Computed values

| crystal | method | remark | Gibbs free energy change on adsorption (harmonic) at 200 °C and 10 Pa [eV] | Gibbs free energy change on adsorption (harmonic) at 300 °C and 10 Pa [eV] | Gibbs free energy change on adsorption (harmonic) at 400 °C and 10 Pa [eV] |
|---|---|---|---|---|---|
| CH3NH2 on Al/Cu-terminated θ-CuAl2(101) | RPBE//rev-vdW-DF2 | the same calculation in rev-vdW-DF2 missed its lab check on binding energies | 0.67 | 0.91 | 1.14 |
| Rh(CH2CHCH2)3 on the (100) surface of rhodium | optB88-vdW//rev-vdW-DF2 | the same calculation in rev-vdW-DF2 missed its lab check on binding energies; a bond is so stretched that an adsorbate may be little more than its pieces | -2.84 | -2.55 | -2.27 |